DFT results

Compound & Symmetry & System & Functional & Remark & Result & expt. \\
\hline
FeSi-type PdAl & - & - & r²SCAN & - & formation energy -0.9 eV per atom & PdAl (phase not stated): formation enthalpy = -185 kJ/mol \\
Sc$_{2}$MoO$_{6}$ & P4$_{2}$/mnm & holes in the valence band & r2SCAN with spin–orbit coupling & - & Seebeck coefficient at 900 K (doping 1e+18 per cm³) 729 μV/K; Seebeck coefficient at 900 K (doping 1e+19 per cm³) 530 μV/K; Seebeck coefficient at 900 K (doping 1e+20 per cm³) 334 μV/K; Seebeck coefficient at 900 K (doping 1e+21 per cm³) 149 μV/K & - \\
Ag2ScInS4 & I-4 & - & r²SCAN & signs depend on the cell's orientation & Pockels coefficient (r63) -5.95 pm/V; Pockels coefficient (r41) -5.84 pm/V; Pockels coefficient (r13) 0.52 pm/V; Pockels coefficient (r51) 0.48 pm/V & - \\
Sc3GaN & Pm-3m & - & r²SCAN & - & mean phonon frequency (Sc) 226 cm-1; mean phonon frequency (Ga) 138 cm-1; mean phonon frequency (N) 491 cm-1 & - \\
Mo$_{2}$RhPt & Pmm2 & - & PBEsol with spin–orbit coupling & - & highest phonon energy 33 meV & - \\
MoO3-II & P21/m & at 300 K & r2SCAN+rVV10 & - & cubic forces at classical thermal displacements percent of harmonic 14; four phonon percent of heat carrying phonons scattering 9; tunnelling percent of conductivity 3 & - \\
Gd2OS2 & P21/c & - & r2SCAN and HSE06 & - & electronic permittivity 5.65; ionic permittivity 11.7; refractive index 2.38; birefringence 0.078; reflectance below the gap 0.166; electronic polarisability 14.5 Å³ per formula unit & - \\
CaIrGe$_{3}$ & I4mm & - & r²SCAN & - & resistivity rise at 300 K 0.35 % per K; resistivity at 77 K 5.7 μΩ cm; resistivity of 8nm wire along best of three axes at 300 K 36 μΩ cm; current weighted mean free path at 300 K 6.9 nm; Drude lifetime at 300 K 8.8 fs; electronic thermal conductivity by Wiedemann Franz at 300 K 23 W/(m K) & - \\
Ge$_{4}$SeS$_{3}$ & P$\bar{1}$ & Ge 3d5/2 photoelectron line & HSE06 & - & binding energy from the valence band top 29.33 eV & - \\
Ca$_{2}$ZnAs$_{2}$ & Cmc2$_{1}$ & - & r²SCAN & - & electronic permittivity 9.19; ionic permittivity 7.31; refractive index 3.03; birefringence 0.037; reflectance below the gap 0.254; electronic polarisability 20.7 Å³ per formula unit & - \\
SnAs$_{2}$O$_{4}$ & P2$_{1}$/c & at a temperature of 300 K & r²SCAN & - & frequency below which heat is carried (50%) 30 cm-1; frequency below which heat is carried (90%) 387 cm-1 & - \\
LaScGeO5 & C2/c & holes & r2SCAN with spin–orbit coupling & - & Seebeck coefficient at 900 K (doping 1e+18 per cm³) 851 μV/K; Seebeck coefficient at 900 K (doping 1e+19 per cm³) 653 μV/K; Seebeck coefficient at 900 K (doping 1e+20 per cm³) 455 μV/K; Seebeck coefficient at 900 K (doping 1e+21 per cm³) 261 μV/K & - \\